Calculated properties

r²SCAN on r²SCAN+rVV10 geometries gives a surface Mo atom (bonded to O and 10 Mo, and to N of the adsorbate; 1.1 Å below the adsorbate-free surface's top heavy atom; one of 2 alike) beside reacted HfCp(NMe2)3 (split into C9H17HfN2 (on Mo and O) and C2H6N (on Mo)) on 0.5 ML O(3-fold hollow)/Mo(110)-(2×1) (0.89 nm⁻² coverage) (remark: other products may be lower) a Bader charge on Mo in the ground state of 0.65 e and a Bader charge of Mo with the core hole (hole charge included) of 0.20 e.